crystal & case & method & remark & core-level Cu 2p3/2 binding energy (from the Fermi level, calibrated to one measured line) [eV] & core-level Cu 2p3/2 binding-energy shift (relative to the substrate's own line) [eV] \\
\hline
bare Cu(111) & surface Cu atom (bonded to 9 Cu, and to Fe of the adsorbate; 0.1 Å above the adsorbate-free surface's top heavy atom) beside reacted Fe(CO)5 (split into C4FeO4 (on Cu) and CO (on Cu)), coverage 1.14 per nm² & PBEsol ΔSCF on r2SCAN+rVV10 geometries & its lab check passed, but had no case like this; other products may be lower & 932.59 & -0.22 \\